Calculated properties

mBEEF predicts that K2RuF6 (space group P-3m1) has a DOS within ~0.2 eV of EF of 0.587 states/eV per atom, a spin polarisation in the vicinity of the Fermi level of -100 % and a largest single-site spin moment (m_max) of 1.579 μB.

MACE-MPA-0 (machine-learned potential) gives NiCo (space group P4/nmm) a ΔEf of -0.01 eV atom⁻¹.

PBEsol+DMFT gives Ta2RhIrBa2F2 (space group P-4m2) a largest long-lived d-shell local moment in the paramagnetic state of 0.015 μB, a largest unscreened (instantaneous) d-shell local moment of 1.122 μB and a QP mass enhancement of 1.002.

MACE-MPA-0 (machine-learned potential) gives Ti2TaSi2C5 (space group P3m1) an elastic stiffness constant C44 of 48.87 GPa, an isotropic Poisson ratio (VRH) of 0.332, a polycrystalline P-wave velocity of 6.723 km/s, a vt (polycrystal) of 3.371 km/s and a Debye characteristic temperature from elastic data of 488.4 K.

HSE06+D3 gives Pt5S8Se2 (space group P-3m1) (at 1.5 GPa) a computed band gap of 0.60 eV.

LDA predicts that GaAl3N3P (space group P1) (remark: doubtful: it includes the strain energy of another functional's geometry) has an energy relative to the ordered Pm structure of -14.12 meV per atom.

r²SCAN+rVV10 gives SnHfSeTe3 (space group Pm) an avg. NN distance at the Sn site (6 neighbors) of 2.948 Å.

r2SCAN predicts that Ti2Hf2Ge3 (space group C2/m) has a volume of 17.7 Å³ per atom.

PET-OMat-S (machine-learned potential) gives GaFe6Si (space group R-3m) (remark: without LO-TO splitting) a maximum zone-center phonon frequency (no LO-TO splitting) of 338 cm⁻¹.

r2SCAN gives AgNa2KO2 (space group I4/mmm) (remark: doubtful) a hole effective mass (harmonic mean over directions) of 1.939 m0.

SevenNet-0 (machine-learned potential) gives Ge6SiO8 (space group F-43m) a wavenumber of the lowest-lying optical phonon at the Brillouin zone centre (negative if imaginary) of -127.9 cm⁻¹.

PBEsol+SOC predicts that Al4Ir3Pt (space group Im-3m) has a DOS within ~0.2 eV of EF of 0.539 states/eV per atom.

PBEsol predicts that Sn4AuNi2 (space group R-3m) (+3.6% biaxial (11-20) strain at constant perpendicular cell length) has a DOS within ~0.2 eV of EF of 0.416 states/eV per atom, an E_strain of 32.52 meV per atom and a ⟨σ∥⟩ (tension positive) of 6.768 GPa.

CHGNet 0.3.0 (machine-learned potential) gives Pt3Nb (space group I4/mmm) ((001) in-plane biaxial strain of +2.4%) an E_strain of 4.688 meV per atom and a ⟨σ∥⟩ (tension positive) of 2.209 GPa.

PBEsol predicts that HgLi2SiSTe3 (space group Cm) has an avg. NN distance at the Li site (4 neighbors) of 2.636 Å.

PBEsol predicts that InFeRuV (space group F-43m) has a ΔEf of -0.01 eV atom⁻¹.